Computed values

Task: estimate the r2SCAN + Landauer transport result for Ti substituting for Ru at the Σ3 (112)[1-10] symmetric tilt grain boundary in CsCl-type RuAl (4.59 solute atoms per nm²) (remark: this method missed its lab check on pure metals' clean boundaries; the solute changed the boundary's structure; may not be converged).
Answer: segregation-induced change in GB specific resistance 1.04 fΩ m², resistance-area product 1.70 fΩ m², mean electron reflectance 69.9 % and Landauer conductance per unit cross-sectional area 0.4116 ×10¹⁵ S/m²

Q: What does r2SCAN + Landauer transport give for Sn at the Σ5 (310)[001] symmetric tilt grain boundary in fcc Rh (on Rh sites, solute coverage 4.38 atoms/nm²) (remark: this method missed its lab check on pure metals' clean boundaries; the solute changed the boundary's structure; may not be converged)?
A: The segregation-induced change in GB specific resistance is 0.108 fΩ m², the resistance-area product is 0.632 fΩ m², the mean electron reflectance is 59.9 % and the Landauer conductance per unit cross-sectional area is 0.9477 ×10¹⁵ S/m².

Q: What does LAK + Landauer transport give for carbon interstitial at the Σ75 asymmetric grain boundary (3 -4 0)/(2 -11 10) in face-centered cubic copper, misorientation angle 52.2° (MLIP stability rank 24/70 (rank 1 most stable), solute coverage 1.04 atoms/nm²) (remark: the same calculation in r2SCAN missed its lab check on pure metals' clean boundaries)?
A: The segregation-induced change in GB specific resistance is 0.113 fΩ m², the resistance-area product is 0.314 fΩ m², the mean electron reflectance is 26.8 % and the Landauer conductance per unit cross-sectional area is 0.8534 ×10¹⁵ S/m².

Task: estimate the PBEsol + Landauer transport result for interstitial O at the asymmetric 70° grain boundary (10 -6 -4 1)/(8 -6 -2 -9) in hcp Ru (site ranked 2 of 137 from the most stable by a learned potential, 0.99 solute atoms per nm²) (remark: the same calculation in r2SCAN missed its lab check on pure metals' clean boundaries).
Answer: segregation-induced change in GB specific resistance 0.064 fΩ m², resistance-area product 0.827 fΩ m², mean electron reflectivity seen from the (10 -6 -4 1) grain 53.7 %, mean electron reflectivity seen from the (8 -6 -2 -9) grain 59.3 % and Landauer conductance per unit cross-sectional area 0.6834 ×10¹⁵ S/m²

Task: estimate the r2SCAN + Landauer transport result for O interstitial at the asymmetric Σ75 (3 -4 0)/(2 -11 10) grain boundary in bcc Mo (52.2°) (MLIP stability rank 1/142 (rank 1 most stable), solute coverage 0.67 atoms/nm²) (remark: this method missed its lab check on pure metals' clean boundaries).
Answer: segregation-induced change in GB specific resistance 0.013 fΩ m², resistance-area product 0.958 fΩ m², mean electron reflectivity seen from the (3 -4 0) grain 53.4 %, mean electron reflectivity seen from the (2 -11 10) grain 52.6 % and Landauer conductance per unit cross-sectional area 0.5534 ×10¹⁵ S/m²

Task: estimate the PBEsol + Landauer transport result for interstitial C at the Σ11 (113)[1-10] symmetric tilt grain boundary in L12 Al3Sc (with 0.9 solute atoms per square nanometre) (remark: the same calculation in r2SCAN missed its lab check on pure metals' clean boundaries; may not be converged).
Answer: segregation-induced change in GB specific resistance 0.070 fΩ m², resistance-area product 1.79 fΩ m², mean electron reflectance 50.7 % and Landauer conductance per unit cross-sectional area 0.2834 ×10¹⁵ S/m²

Q: What does r2SCAN + Landauer transport give for the CsCl-type NiAl Σ3 (111)[1-10] symmetric tilt boundary with Cl replacing Ni (with 1.76 solute atoms per square nanometre) (remark: this method missed its lab check on pure metals' clean boundaries; may not be converged)?
A: The segregation-induced change in GB specific resistance is 0.427 fΩ m², the resistance-area product is 1.13 fΩ m², the mean electron reflectance is 54.9 % and the Landauer conductance per unit cross-sectional area is 0.4871 ×10¹⁵ S/m².